Simulation summary

* Ba2Mg(BO3)2 (01-18) (R-3m), outermost layer 2 O, subsurface B: DFT-r2SCAN outer atoms move out from slab middle (O) -0.36 Å
* CoBr2 (P-3m1), (10-11) surface, ending in half a plane of Co over Br: r2SCAN+U+rVV10 moment within spheres of topmost atoms (Co) 2.49 μB
* alpha-aluminum(III) oxide, Zn–Zr complex (Zn_{Al}–Zr_{Al}): DFT-HSE06 binding energy (positive if they attract) (Fermi level at the valence band's top) -0.17 eV, binding energy (positive if they attract) (Fermi level at mid-gap) 0.72 eV, binding energy (positive if they attract) (between neutral defects) 5.84 eV
* potassium zinc phosphide (KZn4P3) (R-3m), K–Zn exchange defect, charge: 0: DFT-r2SCAN (remark: ends as another defect, in which an exchanged atom lies far from the site that it was given) energy to exchange two nearby atoms 1.78 eV
* tellurium(VI) oxide (TeO3) (Pnna), (100) slab, outermost layer 2 O, subsurface O, from the bulk band edges: DFT-HSE06 ionization potential 11.18 eV
* V0.125Ti0.875O2 (P4_2/mnm), random substitutional alloy: r2SCAN+U (remark: The cell didn't keep the structure that is given, since the atoms of one kind of site moved 0.10 Å together, so its values are those of a distorted form) mean sizes of spin moments in atomic spheres (V) 0.80 μB
* AgCr2Te4 (Fd-3m): r2SCAN+rVV10 magnetic moment 0.81 μB/atom
* wittichenite BiCu3S3, Mg on the Cu site (Mg_{Cu}), 4a position with (x, y, z) = (0.06, 0.17, 0.6): DFT-HSE06 transition level above valence band (+1/-1) 1.47 eV, transition level below conduction band (+1/-1) 0.23 eV